Simulation summary

Q: What does DFT-LDA give for Ag substituting for Mg (site 1 of 3) in K2Mg3SiP4 in C2 (1 in 9) (remark: doubtful: it includes the strain energy of another functional's geometry)?
A: The substitution energy is 1.72 eV.

Q: What does GGA-PBEsol give for a neutral Al-on-Au antisite (12-fold site) in Au7Al3 in P63mc (40-atom cell)?
A: The electronic density of states near the Fermi level (within about 0.4 eV) is 0.288 states/eV per atom.

Task: estimate the vdW-DF result for a neutral O vacancy (next to 1 Sc and 1 Ta) in K3ScTa2O9 in P-3m1 (30-atom cell, from the pure elements) (remark: doubtful: it includes the strain energy of another functional's geometry).
Answer: ΔEf 0.43 eV

Task: estimate the DFT-LDA result for a neutral C monovacancy (next to 6 Mo) in Al₂Mo₃NbC₂ in P3m1 (32-atom simulation cell, with respect to the elemental phases) (remark: doubtful: it includes the strain energy of another functional's geometry).
Answer: ΔEf 0.65 eV